First-principles data

Within DFT-r2SCAN, copper substituting for cobalt at the coincidence interface between Si-terminated CoSi2(111) and Si-terminated 3C-SiC(111) (energetically preferred site, 1.10 nm² of interface per solute atom, 9:13 surface cells matched at 13.9°, mismatch strain of 1.5% and 1.5% taken up by SiC) (remark: an idealized interface, with no sites tried inside the SiC) is found to have a shortest Cu-Si distance from the solute of 2.30 Å, a Bader charge of the Cu solute of -0.70 e and a V_Voronoi of the Cu solute of 12.6 Å^3.